First-principles data

A neutral Ni antisite on the Sb site in cobalt nickel indium antimonide CoNi2InSb (space group P-6m2, hexagonal) (30-atom cell, from the pure elements) was studied in DFT (r2SCAN) (remark: doubtful: the cells may be in different spin or electronic states, so their differences needn't come from the stated change), where its defect formation energy equals 0.97 eV.